When Au2TlGa3 (Fmm2) is calculated with PET-OMAD-S (machine-learned potential) (remark: doubtful: the cell and its end members may not have kept one structure), the energy of mixing from AuTl2 and AuGa2 in the I4/mcm structure is 34.21 meV/atom.
We ran DFT-PBE on AuTlGa (Imma) (remark: doubtful: the cell and its end members may not have kept one structure) and found that its energy of mixing from AuTl2 and AuGa2 in the I4/mcm structure is 25.91 meV/atom.